Simulation summary

PBEsol ΔSCF on r2SCAN+rVV10 geometries gives a surface Co atom (bonded to 9 Co, and to F of the adsorbate; level with the adsorbate-free surface's top heavy atom; one of 6 alike) beside reacted ClF3 (split into Cl (on Co) and 3 × F (on Co)) on clean Co(0001) surface (adsorption density 1.19 nm⁻²) (remark: its lab check passed, but had no case like this; its calibration, in a metal, may not carry over; other products may be lower; about the mean of a spin-split line) a Co 2p3/2 binding energy (referenced to the Fermi level, calibrated to one measured line) of 778.18 eV.